{"compound": "Cs2Rb2K4PdPt3Te8", "space_group": "P1", "method": "SCAN+rVV10", "remark": "doubtful: it includes the strain energy of another functional's geometry", "energy of mixing from CsRbK2Pt2Te4 and CsRbK2Pd2Te4 in the C2 structure [meV/atom]": 1.073}
{"compound": "CsRbK2PdPtTe4", "space_group": "P1", "method": "r²SCAN", "energy of mixing from CsRbK2Pt2Te4 and CsRbK2Pd2Te4 in the C2 structure [meV/atom]": 1.796}
{"compound": "Cs2Rb2K4Pd3PtTe8", "space_group": "P1", "method": "rev-vdW-DF2", "remark": "doubtful: it includes the strain energy of another functional's geometry", "energy of mixing from CsRbK2Pt2Te4 and CsRbK2Pd2Te4 in the C2 structure [meV/atom]": 0.662}